We ran DFT-LDA on hexagonal CaHgO2 [P63/mmc] (remark: doubtful: it includes the strain energy of another functional's geometry) and found that its formation energy from the elements is -2.0 eV/atom.